First-principles data

Compound; System; Method; Remark; Result
interstitial O at the (112)[1-10] symmetric tilt grain boundary in C11b MoSi2; solute coverage 4.89 atoms/nm²; r2SCAN + Landauer transport; "this method missed its lab check on pure metals' clean boundaries; may not be converged; sensitive to the cell, as the crystal has few channels"; "specific resistance added to the clean boundary's -6 fΩ m²; specific resistance 8.83 fΩ m²; mean electron reflection probability 53.5 %; Landauer conductance per area 0.06056 ×10¹⁵ S/m²"
interstitial Cu in a-SiN:H with 20 at.% H; q = -1, average of the lowest-energy sites of the cells; DFT-r2SCAN; "this method missed its lab check; the glass is a bond-switching model; the guest binds to a flaw of the glass in some cells"; distance from Cu to its nearest atom 1.83 Å
the gas-phase ion-pair formation e⁻ + PdO(OH) → Pd(OH)⁺ + O⁻ + e⁻; -; B2GP-PLYP-D3(BJ)//ωB97X-D3(BJ); not checked against measurements; thermochemical threshold energy at 0 K 10.33 eV
the gas-phase reaction W((CH3)3CN)2(N(CH3)2)2 → W((CH3)3CN)2(CH3NCH2) + HN(CH3)2; -; transition-state theory on r2SCAN-D4//PBE0-D3(BJ) with Lindemann falloff; "the same calculation in ωB97M-V missed its lab check on main-group rates; the saddle lies below the separated products; a species has a lower, rearranged form"; log10 of an upper bound on the rate constant in s⁻¹ (300 °C, in 100 Pa of N2) -5.4
single Ag atom on suspended 1H-MoS₂ monolayer with a nearest opposite-face pair of S vacancies at 6% biaxial tension; relaxed adsorption geometry; r2SCAN+rVV10; -; "Bader charge of Ag -0.03 e; Hirshfeld moment of Ag 0.02 μB; net spin moment 1 μB; shortest Ag-Mo distance 2.79 Å"
Al(CH₃)₃Cl* → Al(CH₃)₃* + Cl* on Co(0001); -; harmonic transition-state theory on optB88-vdW//rev-vdW-DF2; "the same calculation in rev-vdW-DF2 missed its lab check on barriers; a bond is so stretched that an adsorbate may be little more than its pieces; only an estimate, as no saddle converged; a reactant or product has no intact minimum"; "log10 of the forward rate constant in s⁻¹ (200 °C) 10.0; log10 of the forward rate constant in s⁻¹ (300 °C) 10.4; log10 of the forward rate constant in s⁻¹ (400 °C) 10.6"
gaseous nBuSH⁺; doublet, cation of: 1-butanethiol; ωB97X-D3(BJ); -; zero-point energy 3.577 eV
Si(100)-(2×1), with one H on each dimer atom; "surface Si atom (bonded to H and 2 Si, and to C of the adsorbate; 0.1 Å above the adsorbate-free surface's top heavy atom; one of 2 alike) beside reacted 3-hexyne (inserted into a surface Si-Si bond), coverage 0.85 per nm²"; r2SCAN on r2SCAN+rVV10 geometries; other products may be lower; "Bader charge of Si (ground state) 1.29 e; Bader charge of Si (with the core hole, counting its charge) 0.03 e"
the reaction CH3CH2CHC* → CH3CHCHC* + H* on NiSi(111); -; non-spin-polarized r2SCAN+rVV10//rev-vdW-DF2 in VASP; "the same calculation in rev-vdW-DF2 missed its lab check; these minima needn't be the lowest"; "forward barrier from the local minimum just before the transition state 1.255 eV; reverse barrier from the local minimum just after the transition state 0.531 eV"
the aqueous cleavage of the Si-H bond of SiF3-H by water; 3 further explicit waters, in pure water, associative path; ωB97M-V/SMD//B3LYP-D4; "this method missed its lab check; in ωB97M-V/SMD it lies below a neighboring minimum, so is no barrier from that side"; Gibbs energy of the second transition state relative to the separated reactants (H transfer, 25 °C) 5.0 kJ/mol
polar orthorhombic (space group No. 29) ZrO₂ co-substituted with Al (3.12% of cation sites) and Y (3.12% of cation sites) plus compensating O-site vacancies (1.56% of O sites); zero stress, single Zr₃₀AlYO₆₃ SQS, homogeneous polarization switching via Pbcm, O ions crossing the cation planes; r2SCAN+rVV10; "this method missed its lab check; real films switch at far lower fields"; "intrinsic coercive field from the path's steepest slope (forward) 12.0 MV/cm; intrinsic coercive field from the path's steepest slope (backward) 11.9 MV/cm"
the gas-phase dissociative ionization e⁻ + Zn(MeCp)2 → Zn(MeCp) + MeCp⁺ + 2 e⁻; -; ωB97M-V//ωB97X-D3(BJ); "not checked against measurements; a ground state's spin is unsure"; thermochemical threshold energy at 0 K 10.50 eV